DFT results

Co at the coincidence interface of Mo(110) with β-Si3N4(0001), one solute atom per 1.05 nm², matched at 15:2 surface cells, rotated by 19.5°, Si3N4 strained by 3.6% and 1.5% / GGA-PBEsol (remark: the same calculation in r2SCAN missed its lab check; an idealized interface, with no sites tried inside the Si3N4; the fracture surfaces are metastable; the parted face has a broken bond, near which the guest sits; includes a transfer of charge that parted faces wouldn't have) / Δ(2γ_int) per solute atom in the Rice-Wang model, solute on the Si3N4 fracture surface (negative = embrittling) 0.29 eV
Si at the coincidence boundary between Rh (111) and TiN (001), one solute per 1.00 nm² of interface, lattice-matched at 16:11 surface cells with a 4.3° twist, mismatch strain of 2.4% and -0.8% taken up by TiN / RPBE (remark: the same calculation in r2SCAN missed its lab check; an idealized interface, with no sites tried inside the TiN) / free-surface minus interface segregation energy per solute atom (Rice-Wang, negative = embrittling), with the solute on the Rh fracture surface -0.21 eV
interstitial C at the coincidence interface of Al3Sc(111) with N-terminated wurtzite AlN(000-1), one solute atom per 1.16 nm², matched at 4:13 surface cells, rotated by 13.9°, AlN strained by 3.2% and 3.2% / GGA-PBEsol (remark: the same calculation in r2SCAN missed its lab check; an idealized interface, with no sites tried inside the AlN; the conductor would break within itself first; the fracture surfaces are metastable; includes a transfer of charge that parted faces wouldn't have) / Δ(2γ_int) per solute atom in the Rice-Wang model, solute on the AlN fracture surface (negative = embrittling) -1.79 eV
substitutional Co on the Ni sublattice at the Σ9 (221)/[1-10] STGB in CsCl-type NiAl, solute coverage of one atom per 0.74 nm² / GGA-PBEsol (remark: not checked against measurements; the cut leaves faces that lie above the crystal's plain ones) / change in Griffith work of interfacial separation per solute atom (Rice-Wang, negative if embrittling), solute at the energetically preferred site on either fracture surface -0.08 eV
hydrogen impurity at the CSL Σ5 (210)[001] symmetric tilt boundary in fcc silver, solute coverage of one atom per 0.75 nm² / r²SCAN (remark: only its sign was checked against measurements) / change in Griffith work of interfacial separation per solute atom (Rice-Wang, negative if embrittling), solute kept at the site where cleavage finds it -0.40 eV / solute-induced change in work of separation, without solute migration to a more stable surface site -0.09 J/m2
Ni-site Ru at the coincidence interface of NiAl(110) on O-terminated α-quartz SiO2(0001), one solute per 1.74 nm² of interface, lattice-matched at 15:8 surface cells with a 30° twist, mismatch strain of 2.9% and 0.8% taken up by SiO2 / RPBE (remark: the same calculation in r2SCAN missed its lab check; an idealized interface, with no sites tried inside the SiO2; the partner has distorted; the fracture surfaces are metastable; the conductor would break within itself first; the bare oxygen-rich face may have a lower form) / Δ(2γ_int) per solute atom in the Rice-Wang model, solute on the NiAl fracture surface (negative = embrittling) 0.10 eV
Pd at the Σ19 (331)[1-10] symmetric tilt grain boundary in fcc Cu, one solute atom per 1.11 nm² / GGA-PBEsol (remark: only its sign in r2SCAN was checked against measurements) / change in Griffith work of interfacial separation per solute atom (Rice-Wang, negative if embrittling), solute at the energetically preferred site on either fracture surface 0.14 eV
gold at the coincidence-lattice interface of ruthenium (0001) with the titanium-terminated (111) face of TiN, one solute per 1.01 nm² of interface, lattice-matched at 16:13 surface cells with a 13.9° twist, mismatch strain of 0.3% and 0.3% taken up by TiN / GGA-PBEsol (remark: the same calculation in r2SCAN missed its lab check; an idealized interface, with no sites tried inside the TiN; the conductor would break within itself first) / Δ(2γ_int) per solute atom in the Rice-Wang model, solute on the TiN fracture surface (negative = embrittling) -1.07 eV
nitrogen impurity at the CSL Σ5 (210)[001] symmetric tilt boundary in fcc gold, solute coverage of one atom per 0.76 nm² / r²SCAN (remark: only its sign was checked against measurements) / change in Griffith work of interfacial separation per solute atom (Rice-Wang, negative if embrittling), solute kept at the site where cleavage finds it -0.59 eV / solute-induced change in work of separation, without solute migration to a more stable surface site -0.12 J/m2
Mn_Ni at the CSL interface between NiAl(110) and bilayer graphene, 1 solute per 1.04 nm², 9:20 surface-cell coincidence, twist 30°, graphene strain 0.8% and -1.2% / RPBE+D4 (remark: the same calculation in r2SCAN missed its lab check; an idealized interface, with no sites tried inside the graphene) / Δ(2γ_int) per solute atom in the Rice-Wang model, solute on the NiAl fracture surface (negative = embrittling) 0.03 eV
Ir at the coincidence interface of Cu(111) with N-terminated TiN(111), one solute atom per 0.66 nm², matched at 4:3 surface cells, rotated by 30°, TiN strained by -2.4% and -2.4% / GGA-PBEsol (remark: the same calculation in r2SCAN missed its lab check; an idealized interface, with no sites tried inside the TiN) / free-surface minus interface segregation energy per solute atom (Rice-Wang, negative = embrittling), with the solute on the Cu fracture surface 0.15 eV
S at the coincidence interface of Mo(110) with two sheets of graphene, one solute atom per 1.12 nm², matched at 16:22 surface cells, rotated by 6.2°, graphene strained by -0.1% and -2.6% / r²SCAN+rVV10 (remark: the same calculation in r2SCAN missed its lab check; an idealized interface, with no sites tried inside the graphene) / free-surface minus interface segregation energy per solute atom (Rice-Wang, negative = embrittling), with the solute on the Mo fracture surface -1.91 eV / ΔW_sep (solute on the Mo fracture surface) -0.27 J/m2